Calculated properties

Crystal, Case, Theory, Remark, Initial-state Zn 1s binding-energy shift (relative to its element's mean in the defect-free film) [eV], Initial-state Zn 1s binding-energy shift (relative to the same atom without the defect) [eV]
amorphous InGaZnO4, "Zn atom (neighbours O at 1.92, 1.96, 2.11 and 2.20 Å; nearest metal Ga at 2.78 Å; 2.53 Å from the defect) at interstitial H (charge +1; as a hydroxyl; nearest metals Zn at 2.4 Å, Zn at 2.5 Å, Zn at 2.5 Å, In at 2.7 Å and Ga at 2.9 Å)", DFT-r2SCAN, "not checked against measurements; a learned potential made the glass; without the cell's charged background, about 0.2 eV higher per unit of positive charge; with the core hole its sign may differ", 0.31, 0.36